Computed values

When TiAu₅ (Cmmm, no. 65) (external pressure of 5 GPa) is calculated with EAM (force field), the V/N is 16.8 Å³ per atom.